First-principles data

Q: What does rev-vdW-DF2 give for HCOOH adsorbed on Ru(0001) precovered with 3.1 Me-amd per nm² (1.59 nm² cell, Me-amd: N,N'-dimethylacetamidinate)?
A: The net Bader charge of the adsorbate is -0.18 e, the ΔΦ (after minus before adsorption) is 0.57 eV and the maximum harmonic vibrational wavenumber of the adsorbate is 2790 cm^-1.